## Zn<sub>6</sub>SSe<sub>5</sub> (space group Cm, monoclinic)
PBE results
bulk modulus: 59 GPa

## In<sub>2</sub>Ga<sub>3</sub>AlSb<sub>6</sub> (space group Pmm2, orthorhombic), germanium dopant on an antimony site (site 2 of 4), substituted fraction x = 1/12
PBE results
remark: doubtful: it includes the strain energy of another functional's geometry
substitution energy: 0.61 eV

## CdHgSeTe (space group P3m1)
HSEsol results
calculated smallest direct gap: 0.231 eV

## TaMoCuAl<sub>5</sub> (space group P4/mmm, tetragonal), tin dopant on an aluminum site (next to 6 Al, 2 Cu, 2 Mo and 2 Ta), substituted fraction x = 1/20
revTPSS results
remark: doubtful: it includes the strain energy of another functional's geometry
substitution energy: 0.27 eV

## ZrLi (space group P4/nmm), (100) surface, 6.0 Å film
PBE results
density of states within about 0.2 eV of the Fermi level: 1.134 states/eV per atom

## GaS (space group P63mc), sheet, 3 layers
LDA results
hole mass (harmonic mean over directions): 5.094 m_e

## Sb<sub>2</sub>S<sub>3</sub> (space group C2/m, monoclinic)
r²SCAN+D3(BJ) results
lattice constant a: 14.29 Å
lattice constant b: 3.787 Å
lattice constant c: 9.456 Å

## Sc<sub>5</sub>InN<sub>6</sub> (space group P2/m, monoclinic), neutral antisite indium on the scandium sublattice (site 2 of 3), 24-atom supercell, elemental reference states
PBE results
remark: doubtful: it includes the strain energy of another functional's geometry
formation energy: 4.77 eV

## ScYSi<sub>2</sub>O<sub>7</sub> (space group C2, monoclinic)
PBE results
remark: doubtful
hole mass (harmonic mean over directions): 2.498 m_e

## MgAu<sub>2</sub>Al (space group P6<sub>3</sub>/mmc, hexagonal), tin dopant on an aluminum site, substituted fraction x = 1/8
PBE results
substitution energy: 0.88 eV

## PtPdGe (space group P-62m)
PET-OMat-S (machine-learned potential) results
elastic constant C44: 52.52 GPa
highest zone-centre vibration of the computed cell: 235.6 cm⁻¹

## AuCu3-type LuPd<sub>3</sub>, lithium dopant on a palladium site, substituted fraction x = 1/24
PBEsol results
lattice constant a: 4.017 Å
mean distance from the doped site to its 12 nearest neighbours: 2.832 Å
change in volume per atom: -0.069 %

## CuAu-ordered GaSb<sub>0.5</sub>As<sub>0.5</sub> (space group P-4m2, tetragonal), neutral antisite gallium on the antimony sublattice, supercell of 32 atoms
PBE results
mean outward shift of the defect site's first shell of neighbours: -0.143 Å
largest shift of a host atom: 0.171 Å

## ordered LiAl<sub>0.5</sub>Ga<sub>0.5</sub>C (space group P-4m2, tetragonal)
LDA results
energy of mixing from LiGaC and LiAlC in the F-43m structure: 1.509 meV/atom

## Al<sub>2</sub>O<sub>3</sub>(11-20) surface (space group R3m, rhombohedral), 4.5 Å slab
PBEsol results
ionization energy: 6.44 eV

## In<sub>3</sub>NP<sub>2</sub> (space group Pm, monoclinic)
r2SCAN results
formation energy: -0.18 eV/atom

## Hf<sub>2</sub>PSe<sub>2</sub>Cl, two-dimensional crystal
r²SCAN+rVV10 results
remark: doubtful
ionization energy: 5.30 eV

## NiAs-type NiSe(10-10) surface, 12.6 Å slab
BLYP results
surface energy: 0.34 J/m2

## MnPd4Zn (space group P21/m), (010) surface, 6.2 Å film
LDA results
remark: not the ground state; doubtful: it includes the strain energy of another functional's geometry
surface energy: 2.09 J/m2

## BiSbSeTe<sub>2</sub> (space group Cm, monoclinic)
PET-MAD-S 1.6 (machine-learned potential) results
lowest optical phonon at the zone centre (negative if imaginary): 36.32 cm⁻¹

## ordered Hf<sub>0.8</sub>Zr<sub>0.2</sub>N(010) surface (space group Immm, orthorhombic), 4.5 Å slab
r2SCAN results
mean distance to the nearest neighbour: 2.205 Å
distance between the film's outermost nuclei: 2.471 Å
shortest distance between two atoms: 2.157 Å

## YAl<sub>2</sub>Sc<sub>4</sub>N<sub>7</sub> (space group C2/m, monoclinic)
PET-OMAD-S (machine-learned potential) results
bulk modulus: 198 GPa

## AlIn2Ga9N12 (space group Cm)
SevenNet-0 (machine-learned potential) results
longitudinal speed of sound in a polycrystal: 6.862 km/s
transverse speed of sound in a polycrystal: 3.700 km/s
elastic Debye temperature: 532.9 K

## In(001) surface (space group Im-3m, cubic), 5.6 Å slab
LDA results
remark: doubtful
work function: 4.31 eV
expt.: In (I4/mmm): work function = 4.09 eV (polycrystal, photoelectric effect)